With HSE06 at r²SCAN's lattice, we obtain for a Mg-on-Si substitution next to a C-site vacancy (Mg_Si–V_C) in 4H-carborundum (4H, q = -1, Cs symmetry) a mean separation of the defect's magnesium atom from 3 neighbouring carbon atoms of 2.103 angstrom.